Calculated properties

| formula | functional | remark | segregation energy, E_seg, with respect to the most stable bulk site in Mo (negative for attraction) [eV] |
|---|---|---|---|
| O diffusion along the Σ13 (510)[001] symmetric tilt grain boundary in bcc Mo | RPBE | the same calculation in r2SCAN missed its lab check | -2.52 |